DFT results

VRuO$_3$ (space group P$\bar{1}$, no. 2), (010) face, film 16.9 angstroms in thickness by GGA-PBEsol -> DOS within ~0.2 eV of E$_F$ 0.485 states/eV per atom, spin polarization near the Fermi level 37.34 %, max. atomic spin moment m$_s$ 1.021 μ_B
Zr$_3$SnN (space group Cmcm, no. 63), (100) face, film 3.4 angstroms in thickness by DFT-LDA -> DOS within ~0.2 eV of E$_F$ 0.934 states/eV per atom
CoPt$_2$Ni$_3$ (space group P$\bar{3}$m1, no. 164), (10$\bar{1}$0) face, film 4.6 angstroms in thickness by GGA-PBEsol -> DOS within ~0.2 eV of E$_F$ 1.623 states/eV per atom, spin polarization near the Fermi level -67.78 %, max. atomic spin moment m$_s$ 2.014 μ_B
MgY2Au, (110) film, about 8 Å thick, with Cu for the outermost Au by vdW-DF-cx (remark: doubtful) -> DOS within ~0.2 eV of E$_F$ 1.062 states/eV per atom
SrMgAu (space group Pnma, no. 62), (001) face, film 8.9 angstroms in thickness by MS1 -> DOS within ~0.2 eV of E$_F$ 0.646 states/eV per atom
TiNbGe (space group P$\bar{6}$2m, no. 189), (10$\bar{1}$0) face, film 17.8 angstroms in thickness by GGA-PBEsol -> DOS within ~0.2 eV of E$_F$ 0.685 states/eV per atom
Ag$_6$ZnGa$_5$ (space group C2/m, no. 12), (010) face, film 13.1 angstroms in thickness by GGA-PBEsol -> DOS within ~0.2 eV of E$_F$ 0.340 states/eV per atom
Fe$_4$Zn$_3$, (001) surface slab, ~10 Å thick ({100} of the parent cubic lattice), outermost Zn replaced by Ag by WC -> DOS within ~0.2 eV of E$_F$ 0.854 states/eV per atom, spin polarization near the Fermi level -32.46 %, max. atomic spin moment m$_s$ 2.505 μ_B
Mg3Sc4Hf (space group P4/mmm), (110) surface, 4.5 Å film by r2SCAN+SOC -> DOS within ~0.2 eV of E$_F$ 1.153 states/eV per atom
CrCo$_5$Ga$_4$ (space group P4/mmm, no. 123), (110) face, film 8.0 angstroms in thickness by GGA-PBEsol -> DOS within ~0.2 eV of E$_F$ 0.903 states/eV per atom, spin polarization near the Fermi level 36.19 %, max. atomic spin moment m$_s$ 1.954 μ_B
Hf$_2$NbAg (space group P4/mmm, no. 123), (110) face, film 9.5 angstroms in thickness by HSE -> DOS within ~0.2 eV of E$_F$ 0.767 states/eV per atom
BaCaSb (space group P4/nmm, no. 129), (100) face, film 9.9 angstroms in thickness by DFT-LDA -> DOS within ~0.2 eV of E$_F$ 1.186 states/eV per atom
TiIrGe (space group Pnma), (001) surface, 3.7 Å film by HSE -> DOS within ~0.2 eV of E$_F$ 0.497 states/eV per atom
La$_2$Ru$_2$Ga$_2$C, (100) surface slab, ~13 Å thick, indexed on the ordered crystal's axes, outermost Ga replaced by Si by HSE -> DOS within ~0.2 eV of E$_F$ 0.522 states/eV per atom
YIrZn (space group Cmcm), (100) surface, 8.3 Å film by HSEsol -> DOS within ~0.2 eV of E$_F$ 0.289 states/eV per atom
La2BiTe (space group R-3m) by r2SCAN+D4 -> DOS within ~0.2 eV of E$_F$ 0.474 states/eV per atom, average Fermi velocity 5.638 10⁵ m/s
Ba$_3$Mg$_2$Zn (space group P4/mmm, no. 123), (110) face, film 11.6 angstroms in thickness by GGA-PBEsol (remark: doubtful) -> DOS within ~0.2 eV of E$_F$ 1.112 states/eV per atom
Ir$_2$CoZn (space group P4mm, no. 99) by GGA-PBEsol -> DOS within ~0.2 eV of E$_F$ 0.898 states/eV per atom, average Fermi velocity 3.284 10⁵ m/s, spin polarization near the Fermi level -0.18 %, G$_{VRH}$ 125.7 GPa, Young's modulus E in the Hill approximation 321.6 GPa, second-order elastic constant C$_{11}$ 475.6 GPa
TiNbMo (space group P3m1, no. 156) by HSE -> DOS within ~0.2 eV of E$_F$ 0.824 states/eV per atom, average Fermi velocity 4.289 10⁵ m/s
BaMgAu2Zn (space group I-4m2), (100) surface, 8.7 Å film by DFT-LDA (remark: doubtful) -> DOS within ~0.2 eV of E$_F$ 0.535 states/eV per atom
Ag3Cu2Al3 (space group R3m), (11-20) surface, 7.1 Å film by r²SCAN (remark: doubtful) -> DOS within ~0.2 eV of E$_F$ 0.312 states/eV per atom
AlB$_2$P$_2$As, (100) surface slab, ~9 Å thick, indexed on the ordered crystal's axes, outermost As replaced by N by DFT-LDA -> DOS within ~0.2 eV of E$_F$ 0.128 states/eV per atom
Y$_3$Cu$_2$Al (space group P4/mmm, no. 123) by r²SCAN -> DOS within ~0.2 eV of E$_F$ 0.571 states/eV per atom
Pd5Sn, (110) film, about 9 Å thick ({111} on the underlying cubic axes), with Pt for the outermost Pd by r²SCAN -> DOS within ~0.2 eV of E$_F$ 0.804 states/eV per atom